DFT results

CsFeF3 (cesium iron fluoride) (Cmmm, No. 65) by r2SCAN+U shifted to the HSE06 gap => refractive index at 589 nm (along a) 1.63, refractive index at 589 nm (along b) 1.61, refractive index at 589 nm (along c) 1.62
Y4GaAl12 (Im-3m) by r²SCAN => shear modulus 26.7 GPa, Young's modulus 71.4 GPa, Poisson ratio 0.34, density 3.76 g/cm³, hydrostatic bulk modulus 73.6 GPa, universal anisotropy index 1.7
Sc-Hf-Ir compound Sc4HfIr5 (P4/mmm, No. 123) by r²SCAN => interband ε2 (0.5 eV) 37, interband ε2 (0.75 eV) 42, interband ε2 (1 eV) 40, interband ε2 (1.25 eV) 35, interband ε2 (1.5 eV) 27, interband ε2 (2 eV) 13
Y3As2 (yttrium arsenide) (P-3m1, No. 164) by r2SCAN+rVV10 => permittivity at 633 nm (ε1) 1.3, permittivity at 633 nm (ε2) 8.1
Ni-Au-Al compound Ni5AuAl4 (P4/mmm, No. 123) by r²SCAN => electrons per atom (filled shells, Ni 3d) 9.0, band centre from the Fermi level (filled shells, Ni 3d) -2.15 eV, electrons per atom (filled shells, Au 5d) 9.7, band centre from the Fermi level (filled shells, Au 5d) -4.73 eV, electrons per atom (filled shells, Al 3p) 2.4, band centre from the Fermi level (filled shells, Al 3p) -4.53 eV
Sc3Pt12Al (P4/mmm) by r²SCAN => nearest neighbours (Pt–Al) 2.74 Å, nearest neighbours (Pt–Pt) 2.74 Å, nearest neighbours (Sc–Pt) 2.80 Å
Pr3BiO6 (R-3) by r2SCAN shifted to the HSE06 gap (remark: 4f levels left out) => onset of direct absorption at 1 per μm 3.87 eV, calculated onset above band gap 0.09 eV, onset of direct absorption at 10 per μm 4.36 eV, direct absorption at 589 nm 0.00 per μm, efficiency of an ideal solar cell 0.5 μm thick by direct absorption 0.1 %
Sc-Au-Al compound Sc2AuAl3 (R-3m, No. 166) by r²SCAN (remark: metallic, and in good metals electrons carry most of the heat) => electronic thermal conductivity by Wiedemann Franz at 300 K 38 W/(m K), bulk over shear modulus 1.50, longitudinal sound speed 5.98 km/s, transverse sound speed 3.56 km/s, mean sound speed 3.94 km/s, Debye temperature 448 K, minimum lattice thermal conductivity 1.1 W/(m K)
Rb3Ba2US6 (rubidium barium uranium sulfide) (C2/m, No. 12) by r2SCAN+rVV10 => site moments (U) 1.21 μB
NpZrN2Te (P21/m) by r2SCAN shifted to the HSE06 gap => refractive index at 589 nm (at 34° from a) 3.44, refractive index at 589 nm (at 42° from b) 3.60, refractive index at 589 nm (at 23° from c) 3.76
nickel perchlorate (Ni(ClO4)2) (R-3, No. 148) by HSE => calculated band gap 5.51 eV
Na2ScGaI6 (R3) by r2SCAN+rVV10 => volume 36.6 Å³/atom
BaCuAmO2(BO3) (P4bm) by r2SCAN shifted to the HSE06 gap => refractive index at long wavelengths 2.20, electronic permittivity 4.83, refractive index at 589 nm 2.41, birefringence at long wavelengths 0.397, birefringence at 589 nm 0.650, onset of direct absorption at 1 per μm 2.55 eV
Nb-Ru-Zn compound NbRu2Zn (P4/mmm, No. 123) by r²SCAN => colour CIELAB (L*) 80, colour CIELAB (a*) -1, colour CIELAB (b*) -1, colour CIELAB (C*) 2
lead zirconate (PbZrO3) (Amm2, No. 38) by r²SCAN => gap slope with pressure -2.8 meV/GPa, calculated gap slope with log volume 0.37 eV, calculated least direct gap slope with log volume 1.16 eV, hydrostatic bulk modulus 132 GPa; vs observed: PbZrO3 (orthorhombic (I), Pbam): bulk modulus 154 GPa (K0' fixed at 4, Birch-Murnaghan fit, X-ray diffraction)
Y8Ni2S (yttrium nickel sulfide) (C2/m, No. 12) by r²SCAN => resistivity times mean free path along worst axis 76.2 ×10⁻¹⁶ Ω m²